Crystal	Space group	System	Theory	Remark	Defect formation energy [eV]
SrYAgSe3	C2/m	neutral Se interstitial, 36-atom cell, from the pure elements	r²SCAN	-	0.4
La<sub>2</sub>PdSi<sub>3</sub>	No. 69	point defect V<sub>Pd</sub><sup>0</sup>, 24-atom cell, chemical potentials of the pure elements	SevenNet-0 (machine-learned potential)	-	1.9
Ni<sub>6</sub>In<sub>2</sub>N	No. 225	point defect V<sub>Ni</sub><sup>0</sup>, 36-atom cell, chemical potentials of the pure elements	r²SCAN	-	0.6
LiMnAsO<sub>5</sub>	No. 2	point defect V<sub>Li</sub><sup>0</sup>, 32-atom cell, chemical potentials of the pure elements	PBEsol	-	4.4
NbAuAl	No. 194	point defect V<sub>Au</sub><sup>0</sup>, 36-atom cell, chemical potentials of the pure elements	MACE-MPA-0 (machine-learned potential)	-	2.0
Ni6ZnAl8	R-3	neutral O interstitial, 60-atom cell, from the pure elements	HSE06	doubtful: it includes the strain energy of another functional's geometry	-1.8
ScRhIn<sub>5</sub>	No. 123	point defect H<sub>i</sub><sup>0</sup>, 28-atom cell, chemical potentials of the pure elements	PET-OMAD-S (machine-learned potential)	-	0.4
Pt<sub>3</sub>S<sub>2</sub>Se<sub>2</sub>Te<sub>2</sub>	No. 156	point defect Te<sub>Pt</sub><sup>0</sup> (next to 3 S and 3 Se), 36-atom cell, chemical potentials of the pure elements	LDA	doubtful: it includes the strain energy of another functional's geometry	1.2
ScFeAl	No. 38	point defect Sc<sub>Al</sub><sup>0</sup> (next to 2 Al, 4 Fe and 6 Sc), 36-atom cell, chemical potentials of the pure elements	r²SCAN	-	1.7
NaInGe<sub>2</sub>O<sub>6</sub>	No. 15	point defect V<sub>O</sub><sup>0</sup> (2-fold site), 40-atom cell, chemical potentials of the pure elements	r2SCAN+D3(BJ)	-	3.9
PbP<sub>2</sub>O<sub>6</sub>	No. 14	point defect H<sub>i</sub><sup>0</sup>, 72-atom cell, chemical potentials of the pure elements	r²SCAN	-	2.6
Ba<sub>2</sub>ScPd<sub>4</sub>Sb<sub>3</sub>	No. 115	point defect V<sub>Ba</sub><sup>0</sup>, 30-atom cell, chemical potentials of the pure elements	vdW-DF3-opt1	doubtful: it includes the strain energy of another functional's geometry	3.7
PdPtCo<sub>2</sub>Ge<sub>2</sub>	No. 99	point defect Co<sub>Pt</sub><sup>0</sup>, 24-atom cell, chemical potentials of the pure elements	PET-OMat-S (machine-learned potential)	-	1.0
LaPdBi<sub>2</sub>	No. 12	point defect V<sub>Pd</sub><sup>0</sup>, 32-atom cell, chemical potentials of the pure elements	MACE-MPA-0 (machine-learned potential)	-	0.8
Hf6PtBi	Pm-3	neutral Pt vacancy, 32-atom cell, from the pure elements	r²SCAN	-	5.6
Sr<sub>2</sub>PbGe<sub>2</sub>	No. 65	point defect Ge<sub>Pb</sub><sup>0</sup>, 30-atom cell, chemical potentials of the pure elements	r2SCAN+rVV10	-	0.6
TaNb<sub>7</sub>As<sub>3</sub>P<sub>5</sub>	No. 5	point defect V<sub>Nb</sub><sup>0</sup> (site 1 of 4), 32-atom cell, chemical potentials of the pure elements	r²SCAN	-	4.3
Ga<sub>8</sub>PAs<sub>4</sub>Sb<sub>3</sub>	No. 160	point defect V<sub>Sb</sub><sup>0</sup> (site 2 of 3), 48-atom cell, chemical potentials of the pure elements	LDA	doubtful: it includes the strain energy of another functional's geometry	2.5
MgCdZn<sub>2</sub>Te<sub>4</sub>	No. 160	point defect V<sub>Te</sub><sup>0</sup> (next to 3 Mg and 1 Zn), 32-atom cell, chemical potentials of the pure elements	r2SCAN+D3(BJ)	doubtful: it includes the strain energy of another functional's geometry	4.0
In3Al5PAs7	Pm	neutral Al-on-As antisite (site 7 of 7), 32-atom cell, from the pure elements	PET-OMat-S+D3(BJ) (machine-learned potential)	-	3.1
NaBaGaF<sub>6</sub>	No. 149	point defect V<sub>F</sub><sup>0</sup>, 27-atom cell, chemical potentials of the pure elements	HSE06	-	6.0
Ti<sub>5</sub>NbC<sub>3</sub>N<sub>3</sub>	No. 156	point defect V<sub>Ti</sub><sup>0</sup> (site 4 of 5), 48-atom cell, chemical potentials of the pure elements	PET-MAD-S 1.6 (machine-learned potential)	-	5.6
Nb12Al3Sn	Pmmm	neutral Nb-on-Al antisite (site 2 of 2), 32-atom cell, from the pure elements	PET-OMat-S (machine-learned potential)	-	0.5
Sr<sub>2</sub>IrGa<sub>2</sub>	No. 12	point defect V<sub>Ga</sub><sup>0</sup> (9-fold site), 30-atom cell, chemical potentials of the pure elements	rev-vdW-DF2	doubtful: it includes the strain energy of another functional's geometry	1.4
TiRhPdCu	Pmmm	neutral Pd-on-Ti antisite, 32-atom cell, from the pure elements	PBEsol	-	2.4
Ti<sub>3</sub>AsN	No. 63	point defect V<sub>As</sub><sup>0</sup>, 30-atom cell, chemical potentials of the pure elements	PET-OMAD-S (machine-learned potential)	-	3.2
perovskite KVF<sub>3</sub>	-	point defect Vac<sub>F</sub><sup>0</sup>, 40-atom cell, chemical potentials of the pure elements	vdW-DF-cx	not the ground state; doubtful: it includes the strain energy of another functional's geometry	6.1
TiWN<sub>2</sub>	No. 156	point defect V<sub>N</sub><sup>0</sup> (next to 4 W), 32-atom cell, chemical potentials of the pure elements	r2SCAN+SOC	-	1.3
YCu<sub>2</sub>Ga<sub>2</sub>	No. 139	point defect Y<sub>Ga</sub><sup>0</sup>, 25-atom cell, chemical potentials of the pure elements	PET-OMat-S (machine-learned potential)	-	1.5
YbCuSb	P63/mmc	neutral Yb vacancy, 24-atom cell, from the pure elements	HSE06	doubtful: it includes the strain energy of another functional's geometry	3.4
LaZnAl<sub>2</sub>Si	No. 107	point defect Si<sub>Zn</sub><sup>0</sup>, 25-atom cell, chemical potentials of the pure elements	WC	doubtful: it includes the strain energy of another functional's geometry	0.1
Mo<sub>3</sub>VS<sub>6</sub>Se<sub>2</sub>	No. 156	point defect O<sub>i</sub><sup>0</sup>, 36-atom cell, chemical potentials of the pure elements	vdW-DF2	doubtful: it includes the strain energy of another functional's geometry	-1.1